crystal & space group & system & theory & remark & result \\
\hline
TiSi2O6 & C2/c & Al on Si's site & r2SCAN with HSE06 band edges & further charges may be stable & zero phonon line (electron capture at charge 0) 3.62 eV; relaxation energy (electron capture at charge 0) 1.22 eV; mean phonon energy (electron capture at charge 0) 87 meV; lower bound on the Huang Rhys factor (electron capture at charge 0) 14.0; classical barrier to nonradiative capture (electron capture at charge 0) 1.18 eV; emission peak if radiative (electron capture at charge 0) 2.40 eV \\
Cr1 F4 (110) & C2/c, No. 15 & outermost layer F, subsurface F, F, F, F and F, from the bulk band edges & HSE06 & - & electron affinity 7.62 eV \\
cuprite (Cu2O) & - & vacancy-Zn pair (v_O–Zn_Cu) & r2SCAN & - & binding energy (positive if they attract) (Zn_Cu(+1) + v_O(0) → Zn_Cu–v_O(+1)) 0.25 eV; binding energy (positive if they attract) (Zn_Cu(0) + v_O(0) → Zn_Cu–v_O(0)) 0.12 eV; binding energy (positive if they attract) (Zn_Cu(-1) + v_O(0) → Zn_Cu–v_O(-1)) 0.16 eV \\
o-HfO2 & Pca21, No. 29 & oxygen–hafnium divacancy (v_O–v_Hf) & HSE06 & v_Hf–v_O(-6) may not be converged & net spin moment (charge -6) 0 μB \\
chalcopyrite CdSiAs2 & I-42d & self-trapped electron & r2SCAN & no self-trapped carrier was found & trapping energy 0.00 eV \\
Bi1 Hf1 O6 Sb1 (10-12) & P-31c, No. 163 & outermost layer 2 O, subsurface O, from the bulk band edges & r2SCAN & - & ionization potential 6.62 eV \\
alpha-AlF3 & R-3c, No. 167 & Ge substitutional on Al (Ge_Al) & r2SCAN with HSE06 band edges & further charges may be stable & transition level above valence band (+1/-1) 6.54 eV; transition level below conduction band (+1/-1) 3.97 eV \\
Sn2O(CN2) & Pccn & Sn vacancy, in equilibrium with the phases into which the crystal would decompose & r2SCAN with HSE06 band edges & - & formation energy with Fermi level in mid gap 0.64 eV \\
B1 P1 S4 & I222, No. 23 & F substitutional on S (F_S), in the growth that favours it most & r2SCAN+rVV10 with HSE06 band edges & - & formation energy with Fermi level at valence band top (charge +1) 0.47 eV; formation energy with Fermi level at valence band top (charge 0) 1.49 eV; formation energy with Fermi level at valence band top (charge -1) 3.15 eV \\
B6P & R-3m & P vacancy & r2SCAN with HSE06 band edges & - & transition level above valence band (+1/0) 1.19 eV; transition level below conduction band (+1/0) 2.03 eV; transition level above valence band (0/-1) 1.36 eV; transition level below conduction band (0/-1) 1.86 eV; transition level above valence band (-1/-2) 2.59 eV; transition level below conduction band (-1/-2) 0.62 eV \\
Ru1 Sb1 (101) & Pnma, No. 62 & outermost layer Sb, subsurface Ru2Sb & r2SCAN & - & tensile surface stress averaged over directions 2.4 N/m \\
calcite CaCO3 (0001) & - & outermost layer a half-occupied layer of Ca, subsurface CO3, from the bulk band edges & r2SCAN & - & electron affinity -0.01 eV \\
Ag2 Hg1 S4 Sn1 (001) & I-42m, No. 121 & outermost layer a half-occupied layer of Ag, subsurface 2 S, from the bulk band edges & HSE06 & - & ionization potential 5.72 eV \\
SrCa3Hf4O12 & Pm & O vacancy, site 1b at 0.09 0.5 0.49 & r2SCAN with HSE06 band edges & further charges may be stable & transition level above valence band (+2/+1) 3.65 eV; transition level below conduction band (+2/+1) 2.42 eV; transition level above valence band (+1/0) 4.54 eV; transition level below conduction band (+1/0) 1.53 eV \\
(InxGd1−x)2O3 (x = 0.875) & Ia-3, No. 206 & disordered solid solution & r2SCAN & - & energy of formation -2.06 eV per atom \\
Hf1 Li1 Rb1 S3 & Cmcm, No. 63 & missing Li atom (v_Li), in the growth that favours it most & r2SCAN with HSE06 band edges & further charges may be stable & formation energy with Fermi level at valence band top (charge +1) 0.17 eV; formation energy with Fermi level at valence band top (charge -1) 1.45 eV \\
Ba1 Li1 Sb1 (10-10) & P63/mmc, No. 194 & outermost layer a half-occupied layer of Ba, subsurface LiSb & r2SCAN+rVV10 & - & surface energy 0.74 J/m² \\
Cu1 Na1 S3 Ti1 & Pnma, No. 62 & - & r2SCAN & - & volume 18.4 Å³ per atom \\
Cu1 La1 S2 & P21/c, No. 14 & Cu interstitial (Cu_i), in the growth that favours it most & r2SCAN with HSE06 band edges & - & formation energy with Fermi level in mid gap 0.73 eV \\
Ca6GaN5 & P63/mcm & Li on Ca's site & r2SCAN with HSE06 band edges & - & emission width at 300 K (electron capture at charge 0) 0.39 eV \\
In1 Pd6 V1 (101) & P4/mmm, No. 123 & outermost layer a half-occupied layer of PdIn, subsurface Pd & r2SCAN & - & tensile surface stress averaged over directions 1.8 N/m \\
Cr1 O6 Se1 Y1 (0001) & P-31c, No. 163 & outermost layer a half-occupied layer of CrSe, subsurface 3 O & r2SCAN+U & - & empty surface states below conduction bottom 1.19 eV; tensile surface stress averaged over directions 0.6 N/m \\
H1 La1 Po1 & P-6m2, No. 187 & electron self-trapping & r2SCAN & no self-trapped carrier was found & trapping energy 0.00 eV \\
Cu2CdSiSe4 & Pmn21 & N on Se's site, site 2a at 0 0.29 0.16 & r2SCAN with HSE06 band edges & further charges may be stable & unpaired electrons (charge 0) 1; unpaired electrons (charge -1) 0.00 \\